First-principles data

Crystal	Case	Functional	Distance between the Mo and C atoms whose bond is broken in the reaction [Å]	Mayer bond index of the Mo-C bond that the reaction cleaves	Distance between the H and O atoms whose bond is broken in the reaction [Å]	Mayer bond index of the H-O bond that the reaction cleaves	Molybdenum–oxygen distance for the bond that the reaction forms [Å]	MBO(Mo–O) for the bond formed during the reaction
reactant complex of the gas-phase protolysis MoHCp(CO)3 + HCOOH → MoH(HCOO)(CO)3 + CpH	singlet	ωB97X-D3(BJ)	2.30	2.05	0.98	0.91	4.05	0.00